{"compound": "Hf3Se7TeZr", "space_group": "P3m1", "system": "Cl_{Se} (site 5 of 7), 1 in 21", "method": "revTPSS", "N(E) within ~0.4 eV of EF [states/eV per atom]": 0.263}
{"compound": "MnWFeB2", "space_group": "Cmmm", "method": "TM", "remark": "doubtful: it includes the strain energy of another functional's geometry", "ΔE_mix vs. P4/mbm Mn2FeB2 and P4/mbm W2FeB2 [meV atom⁻¹]": 43.87}
{"compound": "Pd4CuSn intermetallic", "space_group": "C2/m", "system": "(100) slab, 9.0 Å film", "method": "r²SCAN", "electron work function [eV]": 4.8}
{"compound": "Cd5STe5Zn", "space_group": "Pmm2", "system": "neutral V_{Te} (site 2 of 5), 24-atom cell, from the pure elements", "method": "r²SCAN", "energy of formation [eV]": 2.9}
{"compound": "In4GeS3", "space_group": "I4/mmm", "system": "(100) surface, 5.6 Å film", "method": "GGA-PBEsol", "electron work function [eV]": 4.5}
{"compound": "TaNbVGe2 (tantalum niobium vanadium germanide)", "space_group": "Pmc2_1", "method": "MS0", "N(E) within ~0.4 eV of EF [states/eV per atom]": 0.566}
{"compound": "HfZr3S6 (hafnium zirconium sulfide)", "space_group": "C2/m", "system": "(010) slab, 10.7 Å film", "method": "GGA-PBEsol", "N(E) within ~0.2 eV of EF [states/eV per atom]": 0.454}
{"compound": "SrAuSi (strontium gold silicide)", "space_group": "P-6m2", "system": "Sn_{Si}, 1 in 8", "method": "PBEsol+SOC", "remark": "doubtful", "substitution energy [eV]": 0.0}